Simulation summary

formula & symmetry & system & theory & height relative to the unrelaxed terrace [Å] & shortest P-Cu interatomic distance [Å] \\
\hline
Cu & Fm-3m & P atom adsorption on the (111) surface, surface: vicinal (557) (no reconstruction), step: type A (close-packed, square microfacet), terrace width: 12.4 Å, coverage: 1 P per 7.6 Å of step, site: terrace-center hcp, coordination: 3 terrace Cu & PBEsol & 1.58 & 2.20 \\